We ran B3LYP-D4/C-PCM on the third transition state in the aqueous cleavage of the Ge-N bond of GeF3-NH2 (a cluster model of the oxidised surface of a nitride of Ge) by H3PO4 (3 further explicit waters, etchant at 1 mol/L, associative path; at this point: Ge-N breaks and 3 H transfers) and found that its interatomic distance r(Ge-N) for the bond to the departing group is 2.715 Å and its magnitude of the imaginary vibrational frequency is 162 1/cm.
We ran B3LYP-D4/C-PCM on the second intermediate in the aqueous cleavage of the Ge-N bond of GeF3-NHGe(OH)3 (a cluster model of the oxidised surface of a nitride of Ge) by water (3 further explicit waters, in pure water, associative path; at this point: adduct) and found that its interatomic distance r(Ge-N) for the bond to the departing group is 1.824 Å, its germanium–oxygen distance in the new bond is 1.803 Å and its entering group–reaction centre–leaving group bond angle is 129 deg.